Computed values

Compound  Symmetry  Method  Result  observed
lithium tetrachloroaluminate  No. 82  r2SCAN+rVV10  calculated density 1.96 g/cc; atomization energy per atom 3.72 eV/atom  -
alpha-germanium selenide  No. 62  optB86b-vdW  calculated density 5.42 g/cc; E_compound − E_competing phases 8 meV per atom  density 5.529 g/cm³ (orthorhombic)
PbTl₂Sc₆Y₃C₃  No. 123  DFT (r2SCAN)  calculated density 6.43 g/cc; E_compound − E_competing phases 22 meV per atom; DOS at the Fermi level 0.32 per eV per atom  -
AlBaGe  No. 187  DFT (r2SCAN)  calculated density 4.61 g/cc; E_compound − E_competing phases -22 meV per atom; atomization energy per atom 3.74 eV/atom; DOS at the Fermi level 0.46 per eV per atom  -
In₂NiMg₂Ca  No. 63  DFT (r2SCAN)  calculated density 4.66 g/cc; E_compound − E_competing phases 80 meV per atom; atomization energy per atom 2.77 eV/atom; DOS at the Fermi level 0.50 per eV per atom  -
Bi₅TiY₃  No. 193  r2SCAN+rVV10  calculated density 9.28 g/cc; E_compound − E_competing phases 70 meV per atom; atomization energy per atom 4.17 eV/atom; DOS at the Fermi level 0.35 per eV per atom  -
zinc cadmium selenocyanate  No. 82  DFT (r2SCAN)  calculated density 3.22 g/cc; E_compound − E_competing phases 346 meV per atom; atomization energy per atom 4.34 eV/atom  density 3.338 g/cm³ (tetragonal, single crystal, X-ray density)
Sc₂CaI₆  No. 149  r2SCAN+rVV10  calculated density 4.49 g/cc; atomization energy per atom 3.58 eV/atom  -